{"compound": "orthorhombic CsRb2MgBr5", "space_group": "Immm", "system": "neutral bromine vacancy (next to 2 Mg), simulation box of 36 atoms", "method": "r2SCAN meta-GGA", "cell spin magnetic moment [Bohr magnetons]": 1, "maximum local spin moment [Bohr magnetons]": 0.076}
{"compound": "orthorhombic Mg3V2O8", "space_group": "Cmce", "system": "hafnium substitutional on vanadium, on 1 of 4 sublattice sites", "method": "LDA+U", "cell spin magnetic moment [Bohr magnetons]": 1, "maximum local spin moment [Bohr magnetons]": 0.286}